Compound & Space group & Functional & Elastic constant (C11) [GPa] & Elastic constant (C12) [GPa] & Elastic constant (C44) [GPa] \\
\hline
Co2TaGa & Fm-3m & DFT-r2SCAN & 311 & 173 & 143 \\